With r2SCAN+rVV10, we obtain for the band of the wag of BH2 bonded to Ge and Si (mixed with the Ge-B stretch of BH2 bonded to Ge and Si; bend of SiH bonded to B and two Si; the lower in wavenumber of 2 such; one mode per cell) at the reacting site after the step BH3(g) → BH2* + H* (at the two atoms of one dimer (bare Si and bare Ge)) on otherwise H-terminated Si(001)-2×1 (2.4 nm² supercell) (remark: not checked against measurements; this method's intensities are noisy on Si and Ge, and weak ones by twofold or more; the product may have lower forms) an out-of-plane IR intensity per cell of 0.4 km/mol. Calculations on the band of the bend of CH bonded to two C and Hf (mixed with the C-C stretch of CH bonded to two C and Hf; the 4th highest in wavenumber of 6 such; 2 modes per cell) at the reacting site after the step O-Hf(C5H5)(NMe2)2* → O-HfH(C5H5)(NMe2)* + MeN=CH2 (earlier: HfCp(NMe2)3 binds at O-H and loses NMe2 as HNMe2) on α-cristobalite SiO2(101) with 4.9 single silanols per nm² (1.6 nm² cell) with rev-vdW-DF2 (remark: not checked against measurements; the product may have lower forms) yield an out-of-plane IR intensity per cell of 6.7 km/mol.